Formula  Case  Method  Remark  Result
gaseous RuMe2  name: dimethylruthenium  binary-encounter-Bethe (BEB) theory on Hartree-Fock orbitals with an ωB97M-V threshold  not checked against measurements; Hartree-Fock's electronic state may differ from DFT's  peak value of the total electron ionisation cross-section Q$_{ion}$ 12.4 Å²; electron energy at the peak of the ionisation cross section 72 eV
gaseous C2Cl4  name: tetrachloroethylene  binary-encounter-Bethe (BEB) theory on Hartree-Fock orbitals with an ωB97M-V threshold  -  peak value of the total electron ionisation cross-section Q$_{ion}$ 15.0 Å²
gaseous Sb4  name: tetraantimony  binary-encounter-Bethe (BEB) theory on Hartree-Fock orbitals with an ωB97M-V threshold  not checked against measurements  peak value of the total electron ionisation cross-section Q$_{ion}$ 21.5 Å²; electron energy at the peak of the ionisation cross section 44 eV
gaseous W(N2)  name: (dinitrogen)tungsten  binary-encounter-Bethe (BEB) theory on Hartree-Fock orbitals with an ωB97M-V threshold  not checked against measurements; its ionization threshold is unsure; Hartree-Fock's electronic state may differ from DFT's; a ground state's spin is unsure  peak value of the total electron ionisation cross-section Q$_{ion}$ 8.60 Å²; electron energy at the peak of the ionisation cross section 65 eV
gaseous Mo(C2Me2)(CO)4  name: (2-butyne)tetracarbonylmolybdenum  binary-encounter-Bethe (BEB) theory on Hartree-Fock orbitals with an ωB97M-V threshold  not checked against measurements; Hartree-Fock's electronic state may differ from DFT's  peak value of the total electron ionisation cross-section Q$_{ion}$ 24.3 Å²; electron energy at the peak of the ionisation cross section 84 eV
gaseous ICN  name: cyanogen iodide  binary-encounter-Bethe (BEB) theory on Hartree-Fock orbitals with an ωB97M-V threshold  not checked against measurements  peak value of the total electron ionisation cross-section Q$_{ion}$ 7.55 Å²; electron energy at the peak of the ionisation cross section 68 eV
gaseous [TaF5]2  name: tantalum pentafluoride dimer  binary-encounter-Bethe (BEB) theory on Hartree-Fock orbitals with an ωB97M-V threshold  not checked against measurements; its ionization threshold is unsure; Hartree-Fock's electronic state may differ from DFT's  peak value of the total electron ionisation cross-section Q$_{ion}$ 14.9 Å²; electron energy at the peak of the ionisation cross section 130 eV
gaseous CoCp(C2H4)  name: (cyclopentadienyl)(ethylene)cobalt  binary-encounter-Bethe (BEB) theory on Hartree-Fock orbitals with an ωB97M-V threshold  not checked against measurements; Hartree-Fock's electronic state may differ from DFT's  peak value of the total electron ionisation cross-section Q$_{ion}$ 18.7 Å²; electron energy at the peak of the ionisation cross section 78 eV